Computed values

Formula & Symmetry & Case & Functional & Remark & Result \\
\hline
wurtzite AlN & P63mc & As on Al's site, charge -2 & DFT-r2SCAN & such values missed their lab check, which had only other elements & initial-state chemical shift of the aluminum 2p binding energy for one atom 2.6 Å from the centre of the defect, referenced to the perfect lattice -0.87 eV; initial-state chemical shift of the aluminum 2p binding energy for one atom 2.7 Å from the centre of the defect, referenced to the perfect lattice -0.86 eV; initial-state Al 2p core-level shift (CLS) in binding energy vs. pristine bulk, mean over 2 atoms 2.9 Å from the defect centre -0.91 eV; initial-state chemical shift of the aluminum 2p binding energy for one atom 3.1 Å from the centre of the defect, referenced to the perfect lattice -0.73 eV; mean Al 2p BE shift vs. defect-free bulk in the initial-state approximation (2 atoms 3.2 Å from the defect centre, lower-valued of 2 groups at this distance) -0.86 eV; initial-state Al 2p core-level binding energy shift relative to the pristine crystal for an atom 3.2 Å from the defect center (higher value of 2 inequivalent site types at that distance) -0.71 eV \\
alpha-aluminium oxide & - & Ge_Al–Hᵢ, q = 0 & DFT-r2SCAN & such values missed their lab check, which had only other elements & mean Al 2p BE shift vs. defect-free bulk in the initial-state approximation (3 atoms 2.9 Å from the defect centre, lower-valued of 2 groups at this distance) -0.03 eV; initial-state Al 2p core-level binding energy shift relative to the pristine crystal for an atom 2.9 Å from the defect center (higher value of 2 inequivalent site types at that distance) 0.12 eV; initial-state chemical shift of the aluminum 2p binding energy for one atom 3.5 Å from the centre of the defect, referenced to the perfect lattice 0.14 eV \\